At the r²SCAN level, Au1 Ba2 Cu1 in Pmc2<sub>1</sub>, #26 shows a ρ<sub>a</sub>(300 K) of 56 μΩ cm, a ρ<sub>b</sub>(300 K) of 73 μΩ cm and a c-axis resistivity at 300 K of 79 μΩ cm.

In experiments on NbSi2 (P6222), the resistivity is 39.2 μΩ cm (CrSi2 type, single crystal, in the basal plane, 298 K) and the resistivity is 22.01 μΩ cm (single crystal, along c, 293 K). At the r²SCAN level, C40 NbSi2 in P6222 shows a ρ<sub>a</sub>(300 K) of 40 μΩ cm and a c-axis resistivity at 300 K of 21 μΩ cm.